Calculated properties

Compound & Space group & Functional & Average DOS within approximately ±0.2 eV of the Fermi level [states/eV per atom] \\
\hline
tetragonal TaMo₈ & I4/mmm, No. 139 & r²SCAN & 0.483 \\